First-principles data

| formula | case | method | remark | log10 of the net rate per site in s⁻¹, ignoring competing reactions (150 °C) | log10 of the net rate per site in s⁻¹, ignoring competing reactions (250 °C) | log10 of the net rate per site in s⁻¹, ignoring competing reactions (350 °C) | log10 of the net rate per site in s⁻¹, ignoring competing reactions (450 °C) |
|---|---|---|---|---|---|---|---|
| a-SiO2 with a surface OH coverage of 4.1 per nm² | reaction O-H* + Ru(cymene)(chd) → O-Ru(chd)(cymene·H)* (Ru(cymene)(chd) = (1,3-cyclohexadiene)(p-cymene)ruthenium), 1.45 nm² cell, gas at 10 Pa | transition-state theory on optB88-vdW//r2SCAN+rVV10 | r2SCAN+rVV10 missed its lab check on sticking probabilities; a lower path may exist; one patch of a glass that a learned potential made; the adsorbed and transition states count from slightly different forms of the surface; the product can fall back, so it assumes a further step that takes 1 s; the reference surface relaxed to a lower form; the slab has a lower form; with estimated vibrations | -5.0 | -5.4 | -7.1 | -8.4 |